1. Rb2AgTlF6 (C2/m, no. 12), uniaxial [100] strain of -2%: HSE06 calculated smallest direct gap 2.667 eV, energy difference ΔE with respect to the unstrained lattice 0.856 meV atom⁻¹, σ_uniaxial (tensile > 0) -0.606 GPa
2. AlB2-type VB2 (P6/mmm, no. 191): PBEsol (remark: without LO-TO splitting) highest Γ-point phonon frequency 945 cm⁻¹
3. WPt3 (P4/mmm, no. 123), in the unit cell of WNi3: r2SCAN calculated band gap 0.0 eV
4. SnZn4SSe4 (R3m): HSE06 (remark: doubtful: it includes the strain energy of another functional's geometry) heat of formation -0.5 eV per atom
5. PtIrNi2Al4 (Amm2, no. 38): MACE-MPA-0 (machine-learned potential) bulk modulus B 192 GPa
6. CO2 (P42/mnm, no. 136), under 1.5 GPa: HSE06+D3 calculated band gap 8.4 eV
7. Rb2TeCl4Br2 (I4/mmm, no. 139), uniaxial [110] strain of +1.6%: PBEsol harmonic mean of the directional hole effective masses 1.215 m_0, energy difference ΔE with respect to the unstrained lattice 0.134 meV atom⁻¹, σ_uniaxial (tensile > 0) 0.234 GPa
8. Tl3SbF6 (R3): r2SCAN calculated band gap 3.5 eV
9. Ta3Ru3Pd2 (Pmmm, no. 47), (100) biaxial strain, ε = -2.25%: PET-OMat-S (machine-learned potential) mean atomic volume 15 Å³ per atom
10. Al7P6Sb (Cm): PET-OMat-S (machine-learned potential) mean atomic volume 22 Å³ per atom
11. U2OsC2 (I4/mmm, no. 139), (001) biaxial strain, ε = +3.6%: r2SCAN (remark: doubtful; without LO-TO splitting) highest Γ-point phonon frequency 616 cm⁻¹
12. SnNi3 (I4/mmm, no. 139): PET-OMat-S (machine-learned potential) elastic tensor component C44 80.01 GPa, VRH Poisson's ratio 0.331, polycrystalline longitudinal sound velocity 5.051 km/s, polycrystalline shear wave velocity 2.537 km/s, θ_D from the mean sound velocity 360.9 K